CuLu3O6 in P-1 by r2SCAN+U => atomic volume 12.2 Å3/atom
CaLiN4 in P4/mmm by r2SCAN => atomic volume 11.6 Å3/atom
Cu2GeO3 in C2/m by HSE06 => atomic volume 12.4 Å3/atom
WMg2BaN4 in I-42m by r2SCAN => atomic volume 14.8 Å3/atom